[DFT-LDA] LuTi2Al4 in I4/mmm (remark: doubtful: it includes the strain energy of another functional's geometry): E_form = -0.41 eV per atom
[PBE0] InGa3P3Sb in Pm, +2.25% shear strain between [010] and [100]: theoretical minimum direct energy gap = 1.233 eV, energy difference ΔE with respect to the unstrained lattice = 1.698 meV per atom, σ_shear = 1.022 GPa
[r2SCAN meta-GGA] TiTaMoRu in P4mm, tetragonal: cell volume per atom = 15.6 Å3/atom
[GGA-PBEsol] In3NP2 in Imm2: bulk elastic modulus = 82 GPa
[GGA-PBEsol] SrMoO4 (strontium molybdate(VI)) in P4/nbm, tetragonal: lowest zone-center optical phonon frequency (negative if imaginary) = 72.59 1/cm
[PET-OMAD-S (machine-learned potential)] MgZn5S5Se in Cm, monoclinic: Voigt–Reuss–Hill shear modulus = 28.59 GPa, Young's modulus E in the Hill approximation = 75.43 GPa, Poisson's ratio (Voigt–Reuss–Hill average) = 0.319, polycrystalline longitudinal sound velocity = 5.163 km/s, transverse wave speed cT in a polycrystalline solid = 2.662 km/s, Debye temperature (elastic) = 325.6 K
[r2SCAN meta-GGA] YScInN3 in Imm2, -1% biaxial strain in the (001) plane: energy difference ΔE with respect to the unstrained lattice = 3.433 meV per atom, half-trace of the in-plane stress tensor (compression negative) = -4.071 GPa
[SevenNet-l3i5 (machine-learned potential)] Ni2AgCuIn2 in P3m1: lowest zone-center optical phonon frequency (negative if imaginary) = 70.22 1/cm
[AM05] BaZnCu2P2 in P-3m1, trigonal: density of states N(E) averaged over approximately EF ± 0.2 eV = 0.120 states/eV per atom
[r2SCAN meta-GGA] Ru2NiAl3 in P-3m1, trigonal, at 2.5 gigapascals: theoretical electronic band gap = 0.00 eV
[GGA-PBEsol] CsRbAuBi in Ama2, orthorhombic (remark: doubtful): hole effective mass (harmonic mean over directions) = 1.381 m_0
[DD-PBE0] Sc2Bi3Sb3S12 in R3: theoretical electronic band gap = 2.36 eV